First-principles data

Compound	Symmetry	Case	Theory	Remark	Result
AlAgHBr3	P1	-	DD-r²SCANH	-	calculated direct band gap 6.813 eV
CrB-type NbB	-	+2% biaxial strain in the (010) plane	DFT-LDA	-	DOS within ~0.2 eV of E_F 0.240 states/eV per atom; average electron speed at the Fermi level 5.578 10⁵ m/s
Ta2RuPt intermetallic	Cmmm	on the lattice of V2RuPt	r2SCAN meta-GGA	-	DOS within ~0.4 eV of E_F 0.478 states/eV per atom
Ni2Lu Laves phase	-	-	DFT (PBEsol)	-	formation energy -0.50 eV per atom
Ac2SiCl2	P-3m1	-	rev-vdW-DF2	without LO-TO splitting	maximum zone-center phonon frequency (no LO-TO splitting) 249 cm⁻¹
Ge3Se2S	Amm2	+1.6% biaxial strain in the (001) plane	HSE06 hybrid DFT	-	DOS within ~0.2 eV of E_F 0.039 states/eV per atom
ScCr2AlO6 (scandium chromium aluminum oxide)	R3	-	MGGAC	doubtful	hole effective mass m_h* harmonically averaged over directions 4.063 m₀
Ta3NbRu2	C2/m	-	r²SCAN+SOC	-	DOS within ~0.4 eV of E_F 0.760 states/eV per atom